First-principles data

Formula & Symmetry & Case & Functional & Remark & Result \\
\hline
hexagonal V$_4$In$_3$ & P6/mmm, hexagonal & constrained to the Ti$_4$In$_3$ lattice & AM05+SOC & doubtful & largest local spin magnetic moment μ$_{spin}$ 1.023 μB \\
CaZn2O3 & Immm & - & MACE-MPA-0 (machine-learned potential) & - & formation energy per atom -1.96 eV/atom \\
tetragonal aluminium tantalate & I4$_1$md, tetragonal & - & r2SCAN & - & ε$_s$ 29.4 \\
Ca2PdSi & Amm2 & - & LDA+SOC & - & calculated bandgap energy 0.00 eV \\
tetragonal PtAgCu$_2$ & I4/mmm, tetragonal & - & rev-vdW-DF2 & - & formation energy per atom -0.05 eV/atom \\
tetragonal BaRuAs & P4/nmm, tetragonal & - & PBEsol & - & lowest ω$_{opt}$(Γ) (< 0 if imaginary) 64.78 cm⁻¹; basal-plane ρ$_e$-ph at 300 K 60.03 μΩ-cm; phonon contribution to the c-axis resistivity at 300 K 56.81 μΩ-cm; e-ph coupling constant 0.267; electron mean free path at 300 K 5.216 nm \\
orthorhombic NiBiSe & Pmn2$_1$, orthorhombic & - & HSE06 & - & near-Fermi-level density of states (DOS, window half-width ≈ 0.4 eV) 0.417 states/eV per atom; isotropic shear modulus μ (Hill approximation) 39.83 GPa; VRH Young's modulus 104.3 GPa; ν$_H$ 0.309; polycrystalline longitudinal sound velocity 3.916 km/s; transverse wave speed c$_T$ in a polycrystalline solid 2.059 km/s \\
cubic LiZnSn & F$\bar{4}$3m, cubic & - & PET-OMAD-S (machine-learned potential) & - & isotropic shear modulus μ (Hill approximation) 12.25 GPa; VRH Young's modulus 33.49 GPa; single-crystal elastic constant C11 56.01 GPa; single-crystal elastic constant C12 34.75 GPa; single-crystal elastic constant C44 13.47 GPa; ν$_H$ 0.367 \\
CaSF & C2/m & - & r2SCAN & - & calculated E$_g$ (direct) 2.284 eV \\
monoclinic pentalithium gallate & P2/m, monoclinic & constrained to the Li$_5$InO$_4$ lattice & G0W0+BSE & - & refractive index at λ = 589 nm from the Bethe–Salpeter equation 1.866 \\
trigonal Rb$_6$OTe$_2$ & P$\bar{3}$m1, trigonal & constrained to the Cs$_6$OTe$_2$ lattice & r2SCAN & - & mean nearest-neighbour distance 3.033 Å; mean radius of the first coordination shell around the rubidium site 2.791 Å \\
V3Co2Ir & C2/m & - & r2SCAN & - & crystallographic density D$_x$ 10.49 g/cm^3; mean nearest-neighbour distance 2.489 Å; lattice parameter along the a axis 7.969 Å; lattice constant b 3.719 Å; length of lattice vector c 5.134 Å; conventional-cell β 105.5 deg \\